Calculated properties

With rev-vdW-DF2, we obtain for the bond scission of adsorbed C₂H₅ that gives C₂H₄* and H* on ruthenium (101̄1) (remark: this method missed its lab check) a forward activation barrier from the adsorbed reactant of 0.23 eV.
With optB88-vdW//rev-vdW-DF2, we obtain for the elementary step AlH₂(CH₃)* → AlH₂* + CH₃* on θ-CuAl₂(001) with Al termination (remark: the same calculation in rev-vdW-DF2 missed its lab check) a forward activation barrier from the adsorbed reactant of 0.57 eV and an ETS relative to the gas-phase reactant of -1.32 eV.